Computed values

compound & space group & method & remark & formation energy per atom [eV per atom] \\
\hline
Ca2Au2Al & C2/c & r²SCAN+SOC & doubtful: it includes the strain energy of another functional's geometry & -0.76 \\
ScPtAl & Pnma, no. 62 & r2SCAN & - & -1.25 \\
LaNiRuGe2 & I-4m2 & HSE06 & doubtful: it includes the strain energy of another functional's geometry & -0.75 \\
Ir4RhAl5 & P4/mmm, no. 123 & r2SCAN & - & -1.09 \\
K4ICl3 & Pm-3m, no. 221 & AM05 & - & -1.93 \\
Hf3Zr4TiN8 & P3m1, no. 156 & PET-OMAD-S (machine-learned potential) & - & -1.90 \\
Ga2AlAsSe3 & Cm, no. 8 & HSE06 & - & -0.71 \\
Hf8Ni6CuAu & Cm & r²SCAN+rVV10 & doubtful: it includes the strain energy of another functional's geometry & -0.44 \\
Pt2NiZn & I4/mmm & TM & doubtful: it includes the strain energy of another functional's geometry & -0.32 \\
Hf5Ti3Mo6 & Pm, no. 6 & HSE06 & doubtful: it includes the strain energy of another functional's geometry & 0.12 \\
Ba2Sr3SnS6 & C2, no. 5 & PET-MAD-S 1.6 (machine-learned potential) & - & -2.12 \\
H2HgNBr & Pmma, no. 51 & LDA & doubtful: it includes the strain energy of another functional's geometry & -0.52 \\